Simulation summary

Within PBE+D3(BJ), orthorhombic Si2CGe(100) (space group Pmn21) (9.9 Å thick layer) is found to have a VBM depth below vacuum of 4.75 eV.